DFT results

With r²SCAN+rVV10, we obtain for VMo₂TaSe₈ [P3m1] (+0.75% uniaxial strain along [11-20]) a density of states within about 0.4 eV of the Fermi level of 0.200 states/eV per atom, a spin polarisation near the Fermi level of -8.46 %, a largest spin moment on one atom of 1.147 μB, an energy relative to the unstrained cell of 0.557 meV/atom and a uniaxial stress, positive in tension of 1.111 GPa. Calculations on Ca₃Hf₂Te₇ [I4/mmm] with MVS yield a density of states within about 0.4 eV of the Fermi level of 0.148 states/eV per atom. With revTPSS, we obtain for Sc₃Nb₃Rh₄In₆ [Amm2] a density of states within about 0.4 eV of the Fermi level of 0.604 states/eV per atom. Calculations on titanium(IV) sulfide [C2/m] with rev-vdW-DF2 yield a density of states within about 0.4 eV of the Fermi level of 0.242 states/eV per atom. With LDA, we obtain for TiRhCoIn [I-4m2] a density of states within about 0.4 eV of the Fermi level of 0.779 states/eV per atom and a largest spin moment on one atom of 0.802 μB. With optB88-vdW, we obtain for PdPt3Se8 [R-3] (+0.8% biaxial strain in the (0001) plane) a density of states within about 0.4 eV of the Fermi level of 0.630 states/eV per atom. Calculations on ordered Hf₀.₅Ti₀.₅Ag₅ [I4/mmm] (+1% uniaxial strain along [001]) with BEEF-vdW yield a density of states within about 0.4 eV of the Fermi level of 0.582 states/eV per atom. Calculations on Y₅Ge₂O₁₂ [C2/m] (-2.4% uniaxial strain along [100]) with PBEsol yield a density of states within about 0.4 eV of the Fermi level of 0.669 states/eV per atom, an energy relative to the unstrained cell of 4.953 meV/atom and a uniaxial stress, positive in tension of -5.108 GPa. With PBEsol, we obtain for Sr₄Co₅Pd₃Sn₂Ge₆ [Fmm2] a density of states within about 0.4 eV of the Fermi level of 0.742 states/eV per atom, a spin polarisation near the Fermi level of -3.45 % and a largest spin moment on one atom of 0.809 μB. Calculations on V4GaB [P4/mcc] with PBEsol yield a density of states within about 0.4 eV of the Fermi level of 0.672 states/eV per atom. With r2SCAN, we obtain for Ti₂NbCo₄Ge₄ [Immm] (+1.5% biaxial strain in the (010) plane, other dimensions held) a density of states within about 0.4 eV of the Fermi level of 0.710 states/eV per atom, an energy relative to the unstrained cell of 8.032 meV/atom and a mean in-plane stress, positive in tension of 6.269 GPa. With optPBE-vdW, we obtain for Zr2Ti2Cr3N7 [R3m] a density of states within about 0.4 eV of the Fermi level of 0.402 states/eV per atom, a spin polarisation near the Fermi level of 4.97 % and a largest spin moment on one atom of 2.379 μB. With r2SCAN, we obtain for V₂Ta₃Si₄ [P2₁/c] a density of states within about 0.4 eV of the Fermi level of 0.596 states/eV per atom. With MS1, we obtain for C₁₂H₈N₂Te₄ [P1̄] (at 2 GPa) a density of states within about 0.4 eV of the Fermi level of 0.078 states/eV per atom. With HSE06, we obtain for Ta₃Ti₃WIr₅ [Cmm2] (at 10 GPa) a density of states within about 0.4 eV of the Fermi level of 0.400 states/eV per atom. With r²SCAN+D3(BJ), we obtain for NbPt4Se8Te2 [P3m1] (at 1 GPa) a density of states within about 0.4 eV of the Fermi level of 0.320 states/eV per atom. With r2SCAN, we obtain for Cu10AlPt [P-62m] a density of states within about 0.4 eV of the Fermi level of 0.341 states/eV per atom. Calculations on ordered Hf₀.₅Ti₀.₅Cr₂ [Pmma] (-4.5% uniaxial strain along [100]) with r²SCAN+rVV10 yield a density of states within about 0.4 eV of the Fermi level of 0.631 states/eV per atom, an energy relative to the unstrained cell of 18.33 meV/atom and a uniaxial stress, positive in tension of -9.250 GPa. With PBEsol, we obtain for Co₄IrNiAl₆ [P4mm] a density of states within about 0.4 eV of the Fermi level of 0.466 states/eV per atom, a spin polarisation near the Fermi level of 6.62 % and a largest spin moment on one atom of 0.316 μB. With AM05, we obtain for Mn4HgGaC2 [P-6m2] (spins alternating (11-20) planes) a density of states within about 0.4 eV of the Fermi level of 0.828 states/eV per atom and a largest spin moment on one atom of 1.871 μB. Calculations on Au₇Ag₂In₂ [C2/m] with rev-vdW-DF2 yield a density of states within about 0.4 eV of the Fermi level of 0.298 states/eV per atom. With r2SCAN, we obtain for TaPb₂ [Fddd] (+2% uniaxial strain along [010]) a density of states within about 0.4 eV of the Fermi level of 0.520 states/eV per atom, an energy relative to the unstrained cell of 3.708 meV/atom and a uniaxial stress, positive in tension of 2.268 GPa. With M06-SX, we obtain for In₄B₂P₅Sb [P3m1] (remark: doubtful) a density of states within about 0.4 eV of the Fermi level of 0.083 states/eV per atom. Calculations on UPt₂In [I4/mmm] (+1% biaxial strain in the (001) plane) with OFR2 yield a density of states within about 0.4 eV of the Fermi level of 1.205 states/eV per atom and a largest spin moment on one atom of 1.851 μB.